Calculated properties

r²SCAN predicts that orthorhombic CuIr₂Zn₈ in Immm has a n(Ir 5d) per atom summed over filled states of 8.7, a barycentre of the filled part of the Ir 5d band referenced to the Fermi energy of -2.59 eV, a n(Cu 3d) per atom summed over filled states of 9.8, a barycentre of the filled part of the Cu 3d band referenced to the Fermi energy of -3.45 eV, a n(Zn 3d) per atom summed over filled states of 10 and a barycentre of the filled part of the Zn 3d band referenced to the Fermi energy of -7.53 eV.